Computed values

LiAg3Br4 (space group I-42m), Pb atom occupying a Li lattice site, 1 in 4 by vdW-DF3-opt1 (remark: doubtful: it includes the strain energy of another functional's geometry) => substitution energy 3.26 eV
Rb2Ag2SeTe (space group P-6m2), Pb atom occupying an Ag lattice site (next to 3 Te), 1 in 8 by TM (remark: doubtful: it includes the strain energy of another functional's geometry) => substitution energy 1.28 eV